First-principles data

Crystal, Space group, Functional, Theoretical E_g^dir [eV], Theoretical SOC-corrected band gap [eV]
C₄H₂N₂O₄, P2₁2₁2₁, HSE06, 3.19, 3.19
AuAgI₆, P1̄, r2SCAN+rVV10, 0.69, 0.45